First-principles data

Compound; Symmetry; Method; Volume per atom [Å³/atom]
tetragonal lead titanium molybdenum oxide (Pb2TiMoO6); P4/mmm; GGA-PBE; 12.7